{"formula": "initially bare In0.5Ga0.5As(110), after adsorbing 1.4 Cl per nm²", "case": "1.46 nm² cell", "xc": "r²SCAN+rVV10", "remark": "a rebuilt layer, which a real surface needn't reach; from a provisional projection; the alloy is an ordered stand-in", "mean ICOHP(Cl–Ga) for added Cl with 1 Ga and 1 In neighbours [eV]": -4.19, "avg. Cl–Ga ICOBI, added Cl coordinated by 1 Ga and 1 In atoms": 0.57, "mean Cl-In ICOHP for added Cl bonded to 1 Ga and 1 In [eV]": -2.23, "average ICOBI bond order of the Cl–In bonds of added Cl bonded to 1 Ga and 1 In": 0.34}
{"formula": "surface of amorphous InGaZnO4, initially clean, with HCl adsorbed at an areal density of 3.4 nm⁻²", "case": "1.16 nm^2 surface supercell", "xc": "r²SCAN+rVV10", "remark": "a rebuilt layer, which a real surface needn't reach; from a provisional projection; one patch of a glass that a learned potential made", "bond-averaged Cl-Ga ICOHP for added Cl atoms with Ga coordination number 1 [eV]": -7.19, "mean ICOBI per Cl–Ga bond, added Cl with 1 Ga neighbors": 0.90}